First-principles data

| Compound | Space group | Theory | Remark | Enthalpy of formation [eV atom⁻¹] |
|---|---|---|---|---|
| BeHg3S4 | P-43m | r²SCAN | - | -0.44 |
| hexagonal W5Nb2C7 | P-6m2, hexagonal | rVV10 | doubtful: it includes the strain energy of another functional's geometry | -0.13 |
| tetragonal Ni8CoFe | P4/m, tetragonal | HSE | - | -0.15 |
| Pd3Tl2SeS | R3m | r2SCAN+SOC | - | -0.40 |
| palmierite-type Nb2Ba3O8 | - | HSE | - | -3.06 |
| tetragonal GaNbZr | P4/nmm, tetragonal | HSE | doubtful: it includes the strain energy of another functional's geometry | -0.51 |
| Y3AuZn2 | P4/mmm | r²SCAN | - | -0.59 |
| trigonal SnLaCsF6 | P321, trigonal | GGA-PBEsol | - | -3.22 |